DFT results

At the HSE06 level, the C(N) defect in Al7BN8 (No. 8) (ordered alloy, Wyckoff position 2a, neighbors: 1 B + 3 Al, mean distance 1.83 Å) shows a minimum C–N interatomic distance in charge state +5 of 1.16 Å and a magnitude of the C displacement from its lattice site for defect charge +5 of 2.51 Å.